## monoclinic MgCdSSe (Cm)
DFT-r2SCAN results
computed band gap: 2.17 eV